Simulation summary

[transition-state theory on HSE06-D3(BJ)//r²SCAN+rVV10] a-Al2O3 with a surface OH coverage of 7.2 per nm², reaction C2H3O2* + H* → AcOH at a full inhibitor layer of acetic acid (bound by AcOH + OH* → C2H3O2* + H2O; 5.4 per nm²), in-plane cell area 1.11 nm² (remark: r2SCAN+rVV10 missed its lab check on layers' densities and losses; an unconfirmed saddle; one patch of a glass that a learned potential made; other bonds change too; the loss may only thin the layer; the slab has a lower form; with estimated vibrations): log10 of the net rate per site in s⁻¹, ignoring competing reactions (150 °C) = -8.2, log10 of the net rate per site in s⁻¹, ignoring competing reactions (250 °C) = -4.1, log10 of the net rate per site in s⁻¹, ignoring competing reactions (350 °C) = -1.2, log10 of the net rate per site in s⁻¹, ignoring competing reactions (450 °C) = 0.8
[HSE06-D3//r²SCAN+rVV10] Si(OEt)4 adsorbed on Ge(100)-(2×1), with one Cl on each dimer atom, adsorbed without dissociation, 0.78/nm² (remark: not checked against measurements): adsorption energy (negative if bound) = -0.61 eV
[PBE0-D3(BJ)] gas-phase reaction RuF5 + NH3 → RuF4(NH2) + HF (remark: not checked against measurements): reaction enthalpy at 298 K = -79.1 kJ/mol, reaction entropy at 298 K and 1 bar = -18 J/(mol K)
[ωB97M-V//ωB97X-D3(BJ)] gas-phase dissociation NbCl5(PH3)⁺ (in loosely held pieces) → NbCl4(PH3) + Cl⁺ (remark: not checked against measurements; DFT may falsely share the charge between the ion's pieces): dissociation energy at 0 K = 6.45 eV
[rev-vdW-DF2] outward transport of hydrogen atoms at the NiSi2 (111) facet terminated by silicon, H areal density 2.0 nm⁻², from the energetically preferred site 2.58–5.16 Å below the surface to that in the top 2.58 Å (remark: not checked against measurements): overall barrier (without zero-point energy) = 0.27 eV, zero-point correction to the barrier = -0.08 eV, rate prefactor (300 °C) = 1.3e+13 s⁻¹
[LDA on r²SCAN geometries] ZnS in F-43m, slip by 1/2[1-10] on (111), in the shuffle set, under 3% tensile strain along the plane's normal, counting the work against that constant stress (remark: not checked against measurements): unstable stacking fault energy (relaxed only along the normal) = 993 mJ/m²
[r²SCAN ΔSCF] wurtzite aluminum nitride, mercury substituting for aluminum (HgAl), charge -1, atom: Al with 4 N at 1.83 to 1.91 Å, 3.1 Å from the defect (remark: such values missed their lab check, which had only other elements): core-level Al 2p binding-energy shift (relative to the perfect crystal) = -0.66 eV, initial-state part of the Al 2p shift (relative to the perfect crystal) = -0.64 eV, final-state (screening) part of the Al 2p shift (relative to the perfect crystal) = -0.02 eV
[RPBE//r²SCAN+rVV10] CoO(100) at zero adsorbate coverage, reaction Co(HCOO)2* + 2 H* (on O) → Co vacancy holding 2 H + Co(HCOO)2(g) at a top Co atom (originally bonded to 5 O), 1.42 nm² slab cell (remark: not checked against measurements; a structure isn't fully relaxed; its electronic state is in doubt): desorption energy of the etch product = 1.35 eV
[RPBE//rev-vdW-DF2] Rh(hfac)(CO)2 adsorbed on Rh(111), hfac: hexafluoroacetylacetonate (remark: the same calculation in rev-vdW-DF2 missed its lab check): adsorption energy (negative if bound) = -0.41 eV, formation energy (against Rh(s), CH4(g), H2O(g), HF(g) and H2(g)) = 15.13 eV
[r²SCAN+rVV10] NEt3 adsorbed on bare θ-TaN(0001), ending in Ta, adsorbed without dissociation, 1.12/nm² (remark: the surface is metastable, as it has a lower form): deformation energy of the surface = 0.15 eV, deformation energy of the adsorbate = 0.44 eV, interaction energy of the deformed adsorbate and surface = -1.90 eV, nonlocal dispersion term of the adsorption energy = -0.70 eV
[r²SCAN] Zn/Mo co-substituted wurtzite AlN with cation-site fractions of 12.5% Zn and 4.17% Mo, single-domain, fully relaxed Al40Zn6Mo2N48 supercell, one special quasi-random structure (remark: the same calculation in r2SCAN+rVV10 missed its lab check): piezoelectric constant d33 = 6.3 pm/V, piezoelectric constant d31 = -2.4 pm/V, piezoelectric constant d15 = -2.5 pm/V, piezoelectric constant d33,f of a clamped film (along c) = 4.66 pm/V
[r²SCAN] nickel monoaluminide (NiAl) in Pm-3m, No. 221, under uniaxial compression along [110], all other stress components relaxed: shortest Ni-Ni distance (among the unstrained crystal's neighbours, at the highest stress) = 2.65 Å, longest Ni-Ni distance (among the unstrained crystal's neighbours, at the highest stress) = 3.28 Å, shortest Al-Al distance (among the unstrained crystal's neighbours, at the highest stress) = 2.65 Å, longest Al-Al distance (among the unstrained crystal's neighbours, at the highest stress) = 3.28 Å, shortest Ni-Al distance (among the unstrained crystal's neighbours, at the highest stress) = 2.42 Å, longest Ni-Al distance (among the unstrained crystal's neighbours, at the highest stress) = 2.56 Å
[LDA] antipolar orthorhombic Pbca Hf0.25Zr0.75O2 with 3.12% uncompensated O vacancies on the O sites, fully relaxed, single Zr24Hf8O62 SQS (remark: not checked against measurements): energy relative to the polar Pca21 phase = -17.1 meV per formula unit
[r²SCAN] a-Ga-Zn-O (cation ratio Ga:Zn = 2:1), O atom (bonded to 2 Ga and 1 Zn at 1.81 to 2.04 Å), defect-free, melt-quenched sample 2 (remark: such values missed their lab check; a learned potential made the glass): quadrupole coupling C_Q of ¹⁷O = 4.02 MHz, field-gradient asymmetry η = 0.58
[HSE06+rVV10 on r²SCAN+rVV10 geometries] one Fe atom on free-standing monolayer 1T-PtSe2 with one Se vacancy in the upper face (remark: the same calculation in r2SCAN+rVV10 missed its lab check; an electronic state is unsure): energy relative to the free atom (at the transition state for passing through) = -2.10 eV, energy relative to an adatom on the pristine sheet (at the transition state for passing through) = -0.61 eV
[HSE06-D3(BJ) on r²SCAN+rVV10 geometries] 4-layer stack of BN in Ab Ca Ab Bc stacking, stacking listed bottom to top, anions in uppercase (remark: not checked against measurements): electrostatic potential step (vacuum above minus below) = 116.9 mV, out-of-plane 2D polarization (positive upward) = 1.035 pC/m
[HSE06] sinoite (disilicon dinitride oxide), nitrogen-on-oxygen antisite defect (NO), energetically preferred configuration in each charge state (remark: the supercell may bias an open shell's anisotropy; not checked against measurements): lowest principal value of the elastic dipole (positive if it expands the crystal) (charge 0) = 1.2 eV, middle principal value of the elastic dipole (positive if it expands the crystal) (charge 0) = 2.9 eV, highest principal value of the elastic dipole (positive if it expands the crystal) (charge 0) = 4.1 eV
[LAK on r²SCAN+rVV10 geometries] hexagonal MoSe2 (2H, P63/mmc) with 12.5% Ta occupancy of the Mo site (2.0×10²¹ Ta atoms/cm³), layered crystal in bulk form, neutral dopant superlattice, r2SCAN+rVV10 cell parameters of the undoped host, SOC excluded (remark: not checked against measurements): band velocity relative to the undoped band's (corrected for the array's band folding, at the Fermi surface) = 1.02, spectral weight kept by the unfolded band (at the Fermi surface) = 83 %, share of the band on Ta (at the Fermi surface) = 6.8 %, share of the band on the replaced atom before doping (at the Fermi surface) = 9.4 %
[RPBE] Al(331) surface vacancy (fcc), larger supercell (135 sites), unreconstructed surface (remark: not checked against measurements): formation energy (against the bulk) = 0.08 eV
[ωB97M-V/C-PCM//B3LYP-D4 with no outer waters and a literature proton hydration energy] one-electron reduction of [CoCl2(H2O)4]⁺ to [CoCl2(H2O)4] in aqueous solution (remark: the same calculation in ωB97M-V/SMD missed its lab check; a closed shell was kept, though an open one is lower): standard reduction potential vs SHE = 2.55 V
[B3LYP-D4/C-PCM with no outer waters] [Ta(C4H5NO4)(OH)3] in water, distorted octahedral, singlet, ligand bound by 1 amine N and 2 carboxyl O; ligand, in any protonation state: L-aspartate: O-H bond length of the most positive H = 0.969 Å, zero-point energy = 366.6 kJ/mol, coordination number of Ta = 6
[HISS] monoclinic HfO2 in P21/c, P on O's site, on the O site with 3 Hf neighbours at a mean 2.08 Å, net spin 0 μB at charge +3 and 1 μB at charge +2, in a metastable form at charge +3 (remark: it has rearranged away from the named sites; one charge is never the lowest (negative U); one vibration describes it poorly; such barriers missed their lab check, and real ones can be far lower): classical capture barrier from the configuration-coordinate curves (electron capture at charge +3) = 1.20 eV, Marcus capture barrier (electron capture at charge +3) = 0.10 eV
[HSE06 on r²SCAN geometries] amorphous oxide with a metal composition of In:Ga:Zn = 3:2:1, O atom (bonded to 3 In and 1 Ga; 2.40 Å from the defect) at interstitial H (charge -1; as H on metal; nearest metals Ga at 1.8 Å, In at 2.0 Å, Zn at 2.4 Å, In at 2.5 Å and Ga at 2.8 Å) (remark: such values missed their lab check; a learned potential made the glass; usually not the lowest form at this charge; includes a lasting rearrangement of the glass): quadrupole coupling C_Q of ¹⁷O = 2.20 MHz
[r²SCAN+rVV10] PH3 adsorbed on GaN(0001), with OH on three in four of the top Ga atoms and H2O on the rest, coverage 0.95 per nm², intact (remark: the slab has an unscreened polarization field; the surface is metastable, as it has a lower form): net Bader charge on the adsorbate = 0.04 e, vacuum level shift on adsorption = -0.17 eV
[HSE06 + transition-state theory with a kT/h prefactor] threefold-coordinated As with a dangling bond, bonded to one As, one Ga and one In, near the interface of Al2O3 on the As-terminated In0.5Ga0.5As(001) surface, 1.4 Å into the In0.5Ga0.5As from interface 2, the lower As-terminated (001) face of In0.5Ga0.5As against Al2O3, total charge 0, reaction: As-H → bare As + H in a nearby bond (remark: one path at one site in one model; the bonds that change differ from those named; the reactants have a lower arrangement; not checked against measurements): log10 of the zero-point-corrected forward rate per second (at 125 °C) = 5.4, log10 of the zero-point-corrected forward rate per second (at 400 °C) = 8.7
[r²SCAN] single F-for-O substitution in a low-density model of amorphous InGaZnO4 at 5.53 g/cm³, charge -1, as a fluoride ion, with two electrons trapped near it, with F bonded to In at 2.13 Å, Zn at 2.13 Å, Zn at 2.25 Å (remark: a learned potential made the glass; in a larger cell the conduction band may take its electrons): highest harmonic wavenumber of the defect's atoms, with the host held = 368 cm-1, Bader charge of that F = -0.77 e
[dielectric-dependent range-separated hybrid r²SCAN] an adatom of In on free-standing monolayer 2H-MoTe2 (remark: such values missed their lab check): transition level above valence band (+1/0) = 1.18 eV, transition level below conduction band (+1/0) = 0.72 eV, transition level relative to the vacuum level (+1/0) = -4.22 eV
[r²SCAN + a Boltzmann size-effect model] L12 Al3Lu, (001)-oriented single crystal, current in the (001) plane at 90° to [100], completely diffuse boundary scattering at the surfaces (remark: not checked against measurements; its bulk resistivity comes from a calculation that missed its lab check): thin-film resistivity at 295 K (5 nm thick) = 18.6 μΩ cm, thin-film resistivity at 295 K (10 nm thick) = 13.4 μΩ cm, thin-film resistivity at 295 K (20 nm thick) = 10.2 μΩ cm
[r²SCAN + T-matrix and Boltzmann transport] diamond (carbon), fluorine at a substitutional site (FC), +1 charge state, 1 × 10²⁰ defects per cm³, excluding phonon scattering by free carriers (remark: this method missed its lab check on dopants that give free carriers): lattice thermal conductivity at 300 K (free paths limited by boundaries to 20 nm) = 63.1 W/(m K), lattice thermal conductivity at 300 K (free paths limited by boundaries to 100 nm) = 170 W/(m K), lattice thermal conductivity at 300 K (free paths limited by boundaries to 1000 nm) = 331 W/(m K)
[scalar-relativistic r²SCAN] an isolated pair of neutral Na and Ca atoms, lowest electronic state found, classical scattering by the repulsive part of the potential, Ca striking Na at rest, by laboratory energy (remark: not checked against measurements): nuclear stopping cross section (at 274 eV) = 375 eV Å², nuclear stopping cross section (at 823 eV) = 570 eV Å², nuclear stopping cross section (at 2743 eV) = 874 eV Å², nuclear stopping cross section (at 8230 eV) = 1090 eV Å²
[r²SCAN+rVV10//PBE0-D3(BJ)] the gas-phase reaction AlH2(CH3CH(CH3)O) → AlH2(CH3) + CH3CHO (remark: the same calculation in ωB97M-V missed its lab check on main-group barriers; the saddle lies below the separated products): activation enthalpy at 298 K (one step) = 135.5 kJ/mol
[r²SCAN+rVV10] initially clean monoclinic ZrO2(-111) with 3.0 HF per nm² adsorbed, 1.33 nm² slab cell (remark: a rebuilt layer, which a real surface needn't reach): highest occupied level of the slab (relative to vacuum) = -6.51 eV, lowest unoccupied level of the slab (relative to vacuum) = -2.42 eV